## Cu3PS4 (copper thiophosphate) [I-42m]
PET-OMAD-S (machine-learned potential) results
heat of formation: -0.33 eV/atom

## PbAg2Br4 [C2/m], -0.75% biaxial strain in the (010) plane
DFT-r2SCAN results
remark: doubtful: it relaxed to a cell whose proportions differ from the given one's by over 8%; without LO-TO splitting
highest Γ-point phonon frequency: 153 cm⁻¹

## InTi2N [R-3m], on the lattice of Hf2InN
DFT-r2SCAN results
near-Fermi-level density of states (DOS, window half-width ≈ 0.2 eV): 0.638 states/eV per atom
mean magnitude of the group velocity on the Fermi surface: 2.838 10⁵ m/s

## PbHfO3 (lead hafnate) [C2/m]
MACE-MPA-0+D3(BJ) (machine-learned potential) results
heat of formation: -2.77 eV/atom

## Ta4Ni3 [P6/mmm]
PET-OMat-S (machine-learned potential) results
lowest optical phonon frequency at Γ (imaginary shown as negative): 83.04 cm⁻¹

## GaZnY [P6_3mc], at 4 GPa
DFT-PBEsol results
remark: without LO-TO splitting
highest Γ-point phonon frequency: 235 cm⁻¹

## Pd5Sn [C2/m], -1.5% biaxial strain in the (010) plane
DFT-r2SCAN results
near-Fermi-level density of states (DOS, window half-width ≈ 0.2 eV): 0.573 states/eV per atom
strain energy E_s: 3.758 meV atom⁻¹
mean biaxial stress (tension positive): -2.812 GPa

## ZrCu2Cl6 [R-3]
DFT (LDA) results
lowest optical phonon frequency at Γ (imaginary shown as negative): 29.17 cm⁻¹

## MoGeO2 [R-3m], -3% uniaxial strain along [11-20]
SevenNet-0 (machine-learned potential) results
strain energy E_s: 1.953 meV atom⁻¹
axial stress under uniaxial loading (tensile positive): -1.690 GPa

## La4Pb3SiO4 [I4mm]
DFT-PBEsol results
B_0: 65 GPa

## MgSO4 (magnesium sulfate) [I-4]
DFT-HSE06 results
computed electronic band gap: 7.44 eV

## GeSiS2Se2 [C2]
DFT-PBEsol results
polycrystalline transverse sound velocity: 2.013 km s⁻¹
elastic Debye temperature θ_D: 228.8 K

## AuNa2Br [Fm-3m]
vdW-DF-cx results
remark: without LO-TO splitting
highest Γ-point phonon frequency: 187 cm⁻¹

## NbPd2Al [P4/mmm], at 4 GPa
MACE-MPA-0 (machine-learned potential) results
volume: 14.9 A^3/atom

## InScGaN3 [Imm2]
mBEEF results
heat of formation: -0.59 eV/atom

## Nb2TaZrN4 [P4mm]
DFT-r2SCAN results
near-Fermi-level density of states (DOS, window half-width ≈ 0.2 eV): 0.415 states/eV per atom

## LaIn2BiTe2S2 [P2/m]
DFT-PBEsol results
arithmetic mean of the Voigt and Reuss shear moduli: 17.35 GPa
E_Hill: 44.57 GPa
highest phonon frequency at q = 0 for the cell used in the calculation: 211.6 cm⁻¹
ν_H: 0.284
longitudinal wave speed c_L in a polycrystal: 3.099 km s⁻¹
polycrystalline transverse sound velocity: 1.701 km s⁻¹

## CdB [R-3m]
r2SCAN+rVV10 results
basal-plane ρλ: 8.726 10⁻¹⁶ Ω m²
ρλ figure of merit for c-axis transport: 10.68 10⁻¹⁶ Ω m²

## Sn4PbSi3 [R3m]
PET-OMat-S (machine-learned potential) results
lowest optical phonon frequency at Γ (imaginary shown as negative): 19.24 cm⁻¹

## VAgGa2 [P4/mmm]
rMS-RPBEl results
volume: 15.2 A^3/atom

## Ru3FeCo4 [Im-3m]
DFT-HSE06 results
computed electronic band gap: 0.00 eV

## WRuTiN3 [P-6]
MACE-MPA-0 (machine-learned potential) results
arithmetic mean of the Voigt and Reuss shear moduli: 121.0 GPa
E_Hill: 317.0 GPa
single-crystal elastic constant C11: 487.7 GPa
single-crystal elastic constant C12: 198.1 GPa
single-crystal elastic constant C13: 139.1 GPa
single-crystal elastic constant C33: 581.6 GPa

## Au6Bi3Te2Se [Cm]
DFT-r2SCAN results
heat of formation: -0.04 eV/atom

## Bi2ZnTe [R3m]
r2SCAN+D3(BJ) results
volume: 33.6 A^3/atom